Compound; Space group; Functional; net spin moment [μB per atom]
Mg7RuMo16O56; P1; HSE06 hybrid DFT; 0.00